Computed values

Ti$_3$NbC$_2$N$_2$ (Pmm2) was studied in rVV10, where its density of electronic states g(E) within roughly 0.2 eV on either side of the Fermi level equals 0.660 states/eV per atom, its near-E$_F$ spin polarization equals 17.23 % and its largest single-site spin moment (m$_{max}$) equals 0.313 μB. Within DFT-r2SCAN, ZrTi2AgN (P4/mmm) (+1% uniaxial strain along [110]) is found to have a density of electronic states g(E) within roughly 0.2 eV on either side of the Fermi level of 0.789 states/eV per atom, an elastic strain energy of 1.063 meV atom⁻¹ and a tension-positive uniaxial stress of 2.319 GPa. Ni$_3$Al$_2$Bi (P$\bar{6}$m2) was studied in DFT-PBEsol, where its density of electronic states g(E) within roughly 0.2 eV on either side of the Fermi level equals 0.410 states/eV per atom, its VRH shear modulus G equals 55.45 GPa, its polycrystalline Young's modulus (Hill) equals 145.6 GPa, its C$_{11}$ equals 211.0 GPa, its C$_{12}$ equals 102.1 GPa and its C$_{13}$ equals 71.02 GPa. BaMgCu (P4/nmm) was studied in DFT-HSE06, where its density of electronic states g(E) within roughly 0.2 eV on either side of the Fermi level equals 0.756 states/eV per atom. Within optB88-vdW, Ru$_3$Al$_2$Sn (P$\bar{3}$m1) is found to have a density of electronic states g(E) within roughly 0.2 eV on either side of the Fermi level of 0.621 states/eV per atom. Within DFT (LDA), OsB (Immm) is found to have a density of electronic states g(E) within roughly 0.2 eV on either side of the Fermi level of 0.235 states/eV per atom and an average v$_F$ of 7.650 10⁵ m/s. Within DFT (LDA), TaRu$_3$Al$_2$ (Cmmm) is found to have a density of electronic states g(E) within roughly 0.2 eV on either side of the Fermi level of 0.357 states/eV per atom. Within DFT-HSE06, Ni7Al (I4/mmm) (+0.75% biaxial strain in the (100) plane) is found to have a density of electronic states g(E) within roughly 0.2 eV on either side of the Fermi level of 0.283 states/eV per atom, a near-E$_F$ spin polarization of -10.64 % and a largest single-site spin moment (m$_{max}$) of 0.993 μB.